* tetragonal CdLaCuGa2 (space group I-4m2): r2SCAN ρ_0 × λ (∥ c) 11.15 10⁻¹⁶ Ω m²
* hexagonal BaPd2Cu3 (space group P6/mmm): r2SCAN ρ_0 × λ (∥ c) 16.83 10⁻¹⁶ Ω m²
* PdNiGe (space group P4/nmm), +0.5% uniaxial strain along [001]: r2SCAN ρ_0 × λ (∥ c) 31.45 10⁻¹⁶ Ω m², elastic strain energy 0.228 meV atom⁻¹, uniaxial stress (+ tensile, − compressive) 1.038 GPa
* rhombohedral Sr2PtCu3 (space group R-3m), cell parameters taken from Sr2PtPd3: PBEsol ρ_0 × λ (∥ c) 18.31 10⁻¹⁶ Ω m²
* BaCu2As2 (space group P4/mmm), on the lattice of BaPd2As2: r2SCAN ρ_0 × λ (∥ c) 13.50 10⁻¹⁶ Ω m²
* tetragonal SrIrGe3 (space group I4mm): r2SCAN ρ_0 × λ (∥ c) 14.24 10⁻¹⁶ Ω m²
* rhombohedral Al2Cu3Ge (space group R-3m): r2SCAN ρ_0 × λ (∥ c) 9.922 10⁻¹⁶ Ω m²
* LaCu3Al2 (space group P6/mmm): PBEsol ρ_0 × λ (∥ c) 9.653 10⁻¹⁶ Ω m², ν_VRH 0.312, isotropic aggregate V_P 4.949 km/s, transverse sound velocity v_t of the polycrystalline aggregate 2.589 km/s, elastic-constant Debye temperature T_D 339.0 K
* tetragonal Zr2AgSi (space group P4/mmm), cell parameters taken from Zr2AgAl: PBEsol ρ_0 × λ (∥ c) 27.82 10⁻¹⁶ Ω m²
* tetragonal SrAgZn (space group P4/nmm), cell parameters taken from SrPtZn: r2SCAN ρ_0 × λ (∥ c) 29.68 10⁻¹⁶ Ω m²
* MgTaSb (space group P4/nmm), on the lattice of MgHfSb: r2SCAN ρ_0 × λ (∥ c) 60.27 10⁻¹⁶ Ω m²
* Sc3PdGa2 (space group P4/mmm): r2SCAN ρ_0 × λ (∥ c) 26.47 10⁻¹⁶ Ω m²
* tetragonal Ti3Nb2Au (space group P4/mmm): r2SCAN ρ_0 × λ (∥ c) 15.42 10⁻¹⁶ Ω m²
* trigonal HfTaNb2C2 (space group P3m1): r2SCAN ρ_0 × λ (∥ c) 13.70 10⁻¹⁶ Ω m²
* hexagonal Zr2Se (space group P63/mmc): r2SCAN ρ_0 × λ (∥ c) 43.41 10⁻¹⁶ Ω m²
* W5Mo (space group P-3m1): r2SCAN ρ_0 × λ (∥ c) 8.314 10⁻¹⁶ Ω m²
* tetragonal BaHfRuAs2 (space group I-4m2): PBEsol ρ_0 × λ (∥ c) 68.61 10⁻¹⁶ Ω m²
* SrMg2AuGa (space group I4mm): r2SCAN ρ_0 × λ (∥ c) 12.53 10⁻¹⁶ Ω m²
* tetragonal YAg3Ge (space group P4mm): r2SCAN ρ_0 × λ (∥ c) 14.53 10⁻¹⁶ Ω m²
* hexagonal La2Cu2GeZn (space group P-6m2): r2SCAN ρ_0 × λ (∥ c) 17.19 10⁻¹⁶ Ω m²
* hexagonal SrPtGa (space group P63/mmc): r2SCAN ρ_0 × λ (∥ c) 18.68 10⁻¹⁶ Ω m²
* BaPtZn2Si (space group I4mm): r2SCAN ρ_0 × λ (∥ c) 16.85 10⁻¹⁶ Ω m²
* tetragonal YAu2Ga2 (space group I4/mmm): r2SCAN ρ_0 × λ (∥ c) 16.29 10⁻¹⁶ Ω m²
* tetragonal SrCa2LiN (space group P4/mmm): r2SCAN ρ_0 × λ (∥ c) 15.86 10⁻¹⁶ Ω m²
* rhombohedral Pt4SiP (space group R-3m): PBEsol ρ_0 × λ (∥ c) 8.018 10⁻¹⁶ Ω m²
* tetragonal PtAu2Zn (space group P4/mmm), cell parameters taken from NiAu2Zn: PBEsol ρ_0 × λ (∥ c) 23.88 10⁻¹⁶ Ω m²
* hexagonal CaPdGe (space group P63/mmc): r2SCAN ρ_0 × λ (∥ c) 12.28 10⁻¹⁶ Ω m²
* Ba4SnP (space group P4/mmm), on the lattice of Sr4SnP: r2SCAN ρ_0 × λ (∥ c) 33.06 10⁻¹⁶ Ω m²
* tetragonal HfInS (space group P4/nmm): PBEsol ρ_0 × λ (∥ c) 36.79 10⁻¹⁶ Ω m²
* hexagonal SrPdSi (space group P63/mmc): r2SCAN (remark: doubtful) ρ_0 × λ (∥ c) 53.44 10⁻¹⁶ Ω m²
* InGeSbTe3 (space group P3m1), on the lattice of InGeGaTe3: r2SCAN ρ_0 × λ (∥ c) 93.76 10⁻¹⁶ Ω m²
* trigonal Y3AuZn2 (space group P-3m1): r2SCAN ρ_0 × λ (∥ c) 19.81 10⁻¹⁶ Ω m²